OH-terminated α-cristobalite SiO2(101) with 4.9 OH nm⁻² as single silanols, reaction O-SiH(NMe2)2* + NH3 → O-Si(NH2)(NMe2)2* + H2 (co-reactant's ligand exchange; following O-H* + SiH(NMe2)3 → O-SiH(NMe2)2* + HNMe2; the grafted Si is bonded to one O of the surface), 1.63 nm² cell
functional: HSE06-D3(BJ)//r²SCAN+rVV10
remark: not checked against measurements
adsorption energy E_ads of the reactant (negative = exothermic): -0.65 eV
energy of reaction ΔE_r (reactants and products both separated): -0.57 eV
overall reaction energy at the most favourable site found (isolated reactants → isolated products): -0.67 eV
pre-desorption reaction energy E_rxn (vs. separated reactants): -0.15 eV